DFT results

crystal	space group	functional	∂Pa/∂T at constant strain at room temperature [MPa/K]	∂Pb/∂T at constant strain at room temperature [MPa/K]	temperature derivative of thermal pressure in the c direction at room temperature [MPa/K]
cristobalite SiO2	P41212, no. 92	r2SCAN	0.26	0.26	0.69